DFT results

UAsS(100) slab (P4/nmm), 7.6 Å film
functional: HISS
largest spin moment on one atom: 2.369 μB

PtCu2(11-20) slab (P-3m1), 5.3 Å film
functional: GGA-PBEsol
work function: 4.8 eV